{"compound": "H adatom on the mixed Si/Ti-terminated Ti5Si3(0001) surface", "system": "2.1 H/nm², most stable site", "method": "RPBE on rescaled rev-vdW-DF2 geometries", "remark": "the same calculation in rev-vdW-DF2 missed its lab check on pure metals", "dissociative adsorption energy of gaseous H2 per H atom (negative for exothermic adsorption) [eV]": -1.17}
{"compound": "clean InP(111)A-2×2", "system": "reaction GaCH3(g) → GaCH3* (adsorption of a growth species), 1.80 nm² cell", "method": "HSE06-D3(BJ)//r²SCAN+rVV10", "remark": "not checked against measurements", "reaction energy for adsorption (negative if exothermic) [eV]": -2.32}